GGA-PBEsol gives neutral Ir_i in rhombohedral Y4RuIr2 (#166) (28-atom cell) a N(E) within ~0.4 eV of EF of 0.475 states/eV per atom.
OFR2 gives orthorhombic Ag8Cu8PO11 (#21) a N(E) within ~0.4 eV of EF of 0.323 states/eV per atom.
LDA predicts that rhombohedral LaCo (#166) has a N(E) within ~0.4 eV of EF of 1.577 states/eV per atom.
r²SCAN gives orthorhombic NbNiTe5 (#63) a N(E) within ~0.4 eV of EF of 0.323 states/eV per atom.